{"compound": "O vacancy (V_O) in an MIM stack of amorphous HfO2 with TiN(111) electrodes, 5.2 more O atoms/nm²", "system": "1.6 Å from the electrode's outer plane at interface 2, at a site bonded to 3 Hf + 3 Ti, 8.6×10¹³ per cm²", "method": "HSE06", "remark": "one site in one model; run without spin; not checked against measurements", "E_f at the electrode's E_F (O2 molecule reference) [eV]": 4.98, "oxygen scavenging energy of this site, with the O ending as an interstitial in the electrode interior (negative = favorable) [eV]": 5.98, "E_scav(O), this site → pre-existing V_N in the electrode (negative = exothermic) [eV]": 0.57}